DFT results

PET-OMat-S (machine-learned potential) predicts that Mg6AuCu in P4/mmm, no. 123 has a K0 of 48 GPa.